Calculated properties

vdW-DF-cx predicts that GeIn3SbS7 (P3m1) has a directional harmonic mean hole mass ⟨1/mh*⟩⁻¹ of 0.752 m₀.